{"formula": "gas-phase dissociative ionization e⁻ + MoO2(OMe)2 → MoO(OMe)2 + O⁺ + 2 e⁻", "xc": "B2GP-PLYP-D3(BJ)//ωB97X-D3(BJ)", "remark": "not checked against measurements; a ground state's spin is unsure", "thermodynamic threshold (T = 0 K) [eV]": 20.45}
{"formula": "gas-phase dissociative electron attachment e⁻ + SiF3(NEtMe) → SiF3 + NEtMe⁻", "xc": "B2GP-PLYP-D3(BJ)//ωB97X-D3(BJ)", "remark": "not checked against measurements", "thermodynamic threshold (T = 0 K) [eV]": 3.92}
{"formula": "the gas-phase dissociative ionization e⁻ + C2HCl3 → CCl2CH + Cl⁺ + 2 e⁻", "case": "parent molecule: trichloroethylene", "xc": "PBE0-D3(BJ)//ωB97X-D3(BJ)", "thermodynamic threshold (T = 0 K) [eV]": 17.01}
{"formula": "gas-phase dissociative electron attachment e⁻ + InH2(OEt) → InH2 + OEt⁻", "xc": "PBE0-D3(BJ)//ωB97X-D3(BJ)", "remark": "not checked against measurements", "thermodynamic threshold (T = 0 K) [eV]": 1.65}
{"formula": "the gas-phase dissociative electron attachment e⁻ + In(vinyl)3 → In(vinyl)2 + C2H3⁻", "xc": "r2SCAN-D4//ωB97X-D3(BJ)", "remark": "not checked against measurements", "thermodynamic threshold (T = 0 K) [eV]": 2.32}
{"formula": "dissociative ionization of gaseous CuCl(NH₃) into Cu(NH₃) + Cl⁺ + 2 e⁻ by electron impact", "xc": "CCSD(T)//ωB97X-D3(BJ)", "remark": "not checked against measurements", "thermodynamic threshold (T = 0 K) [eV]": 17.98}
{"formula": "gas-phase dissociative electron attachment e⁻ + Rh(acac)(C2H4)2 → Rh(acac)(C2H4)⁻ + C2H4", "case": "acac: acetylacetonato", "xc": "PBE0-D3(BJ)//ωB97X-D3(BJ)", "remark": "not checked against measurements", "thermodynamic threshold (T = 0 K) [eV]": 0.75}
{"formula": "dissociative ionization of gaseous CFBr₂I into CFBrI + Br⁺ + 2 e⁻ by electron impact", "xc": "ωB97M-V//ωB97X-D3(BJ)", "thermodynamic threshold (T = 0 K) [eV]": 14.16}
{"formula": "gas-phase dissociative ionization e⁻ + MoO2(OMe) → MoO(OMe) + O⁺ + 2 e⁻", "xc": "r2SCAN-D4//ωB97X-D3(BJ)", "remark": "not checked against measurements", "thermodynamic threshold (T = 0 K) [eV]": 20.23}
{"formula": "gas-phase dissociative electron attachment e⁻ + InMe2(OSiMe3) → InMe(OSiMe3) + CH3⁻", "xc": "PBE0-D3(BJ)//ωB97X-D3(BJ)", "remark": "not checked against measurements", "thermodynamic threshold (T = 0 K) [eV]": 2.61}
{"formula": "dissociative electron attachment to gas-phase InCl₃(CO) yielding Cl⁻ and InCl₂(CO)", "xc": "B2GP-PLYP-D3(BJ)//ωB97X-D3(BJ)", "remark": "not checked against measurements", "thermodynamic threshold (T = 0 K) [eV]": 0.26}
{"formula": "dissociative electron attachment to gas-phase COCl₂ yielding CCl₂⁻ + O", "xc": "B2GP-PLYP-D3(BJ)//ωB97X-D3(BJ)", "remark": "not checked against measurements", "thermodynamic threshold (T = 0 K) [eV]": 5.56}
{"formula": "the gas-phase dissociative electron attachment e⁻ + SiMe2I → SiMeI⁻ + CH3", "xc": "PBE0-D3(BJ)//ωB97X-D3(BJ)", "remark": "not checked against measurements", "thermodynamic threshold (T = 0 K) [eV]": 1.26}
{"formula": "gas-phase DEA reaction e⁻ + ReO → Re + O⁻", "xc": "r2SCAN-D4//ωB97X-D3(BJ)", "remark": "not checked against measurements; a ground state's spin is unsure; lacks the spin-orbit correction", "thermodynamic threshold (T = 0 K) [eV]": 4.02}
{"formula": "dipolar dissociation (DD) channel e⁻ + TeCl₂ → Cl⁻ + [TeCl]⁺ + e⁻ (gas phase)", "xc": "CCSD(T)//ωB97X-D3(BJ)", "remark": "not checked against measurements", "thermodynamic threshold (T = 0 K) [eV]": 7.83}
{"formula": "the gas-phase dissociative electron attachment e⁻ + Rh(SiH3)(CO)2 → Rh(CO)2 + SiH3⁻", "xc": "B2GP-PLYP-D3(BJ)//ωB97X-D3(BJ)", "remark": "not checked against measurements", "thermodynamic threshold (T = 0 K) [eV]": 1.79}
{"formula": "dissociative attachment of an electron to the isolated 1:1 tetrahydrofuran adduct of BF₃ to give the BF₃⁻ anion and free THF", "case": "thf: tetrahydrofuran", "xc": "B2GP-PLYP-D3(BJ)//ωB97X-D3(BJ)", "remark": "not checked against measurements", "thermodynamic threshold (T = 0 K) [eV]": 1.30}
{"formula": "gas-phase dissociative ionization e⁻ + MoO2Cl(OMe) → MoOCl(OMe)⁺ + O + 2 e⁻", "xc": "B2GP-PLYP-D3(BJ)//ωB97X-D3(BJ)", "remark": "not checked against measurements", "thermodynamic threshold (T = 0 K) [eV]": 14.60}
{"formula": "gas-phase dissociative ionization e⁻ + AlCl3(thf) → AlCl2(thf)⁺ + Cl + 2 e⁻", "case": "thf: tetrahydrofuran", "xc": "B2GP-PLYP-D3(BJ)//ωB97X-D3(BJ)", "remark": "not checked against measurements", "thermodynamic threshold (T = 0 K) [eV]": 10.92}
{"formula": "gas-phase ion-pair formation e⁻ + B(allyl)Me2 → B(allyl)Me⁺ + CH3⁻ + e⁻", "xc": "ωB97M-V//ωB97X-D3(BJ)", "remark": "not checked against measurements", "thermodynamic threshold (T = 0 K) [eV]": 10.24}
{"formula": "dissociative ionization of gaseous Nb(O)H₃ into Nb(O)H₂ + H⁺ + 2 e⁻ by electron impact", "xc": "r2SCAN-D4//ωB97X-D3(BJ)", "remark": "not checked against measurements", "thermodynamic threshold (T = 0 K) [eV]": 16.48}
{"formula": "dissociative electron attachment to gas-phase ReO₂F₂ yielding ReOF₂⁻ + O", "xc": "ωB97M-V//ωB97X-D3(BJ)", "remark": "not checked against measurements; a ground state's spin is unsure", "thermodynamic threshold (T = 0 K) [eV]": 3.78}
{"formula": "the gas-phase ion-pair formation e⁻ + OtBu → Me2CO⁺ + CH3⁻ + e⁻", "case": "parent molecule: tert-butoxyl radical", "xc": "ωB97M-V//ωB97X-D3(BJ)", "remark": "not checked against measurements", "thermodynamic threshold (T = 0 K) [eV]": 9.60}
{"formula": "gas-phase DI channel e⁻ + CHF₂CHF → 2e⁻ + C₂HF₃⁺ + H", "case": "parent molecule: 1,2,2-trifluoroethyl radical", "xc": "B2GP-PLYP-D3(BJ)//ωB97X-D3(BJ)", "remark": "not checked against measurements", "thermodynamic threshold (T = 0 K) [eV]": 11.75}
{"formula": "the gas-phase dissociative electron attachment e⁻ + Ge(dmamp) → Ge⁻ + dmamp", "case": "dmamp: 1-dimethylamino-2-methyl-2-propoxo", "xc": "PBE0-D3(BJ)//ωB97X-D3(BJ)", "remark": "not checked against measurements", "thermodynamic threshold (T = 0 K) [eV]": 2.83}
{"formula": "the gas-phase dissociative electron attachment e⁻ + MoOCl(NEtMe) → MoOCl⁻ + NEtMe", "xc": "r2SCAN-D4//ωB97X-D3(BJ)", "remark": "not checked against measurements; a ground state's spin is unsure", "thermodynamic threshold (T = 0 K) [eV]": 2.01}
{"formula": "gas-phase ion-pair formation e⁻ + Se(vinyl)2 → Se(vinyl)⁻ + C2H3⁺ + e⁻", "xc": "CCSD(T)//ωB97X-D3(BJ)", "remark": "not checked against measurements", "thermodynamic threshold (T = 0 K) [eV]": 9.57}
{"formula": "the gas-phase dissociative ionization e⁻ + SiHCl3 → SiHCl2 + Cl⁺ + 2 e⁻", "xc": "B2GP-PLYP-D3(BJ)//ωB97X-D3(BJ)", "remark": "not checked against measurements", "thermodynamic threshold (T = 0 K) [eV]": 17.54}
{"formula": "dissociative electron attachment to gas-phase CH₃Cl yielding CH₂Cl⁻ + H", "xc": "CCSD(T)//ωB97X-D3(BJ)", "remark": "not checked against measurements", "thermodynamic threshold (T = 0 K) [eV]": 3.55}
{"formula": "the gas-phase dissociative ionization e⁻ + Si(NMe2)(OEt) → Si(OEt)⁺ + NMe2 + 2 e⁻", "xc": "B2GP-PLYP-D3(BJ)//ωB97X-D3(BJ)", "remark": "not checked against measurements", "thermodynamic threshold (T = 0 K) [eV]": 9.98}
{"formula": "the gas-phase dissociative electron attachment e⁻ + Cu(OH)(dmap) → Cu(dmap)⁻ + OH", "case": "dmap: 1-dimethylamino-2-propoxo", "xc": "PBE0-D3(BJ)//ωB97X-D3(BJ)", "remark": "not checked against measurements", "thermodynamic threshold (T = 0 K) [eV]": 2.86}
{"formula": "dissociative electron attachment to gas-phase CHFBr yielding H⁻ and CFBr", "xc": "B2GP-PLYP-D3(BJ)//ωB97X-D3(BJ)", "remark": "not checked against measurements", "thermodynamic threshold (T = 0 K) [eV]": 2.79}